{"formula": "K2Li2O4Pu", "sg": "C2/m, monoclinic", "xc": "r²SCAN", "nearest neighbours (Li–O) [Å]": 1.94, "nearest neighbours (Pu–O) [Å]": 2.21, "nearest neighbours (K–O) [Å]": 2.82}
{"formula": "Ba2V4Te3O18", "sg": "C2/c", "xc": "r²SCAN", "nearest neighbours (V–O) [Å]": 1.64, "nearest neighbours (Te–O) [Å]": 1.88, "nearest neighbours (Ba–O) [Å]": 2.69}
{"formula": "AuCTi3", "sg": "P2_1/m, monoclinic", "xc": "r²SCAN", "nearest neighbours (Ti–C) [Å]": 2.08, "nearest neighbours (Ti–Au) [Å]": 2.76}
{"formula": "NiRhSc2", "sg": "Fm-3m, cubic", "xc": "r²SCAN", "nearest neighbours (Sc–Ni) [Å]": 2.76, "nearest neighbours (Sc–Rh) [Å]": 2.76}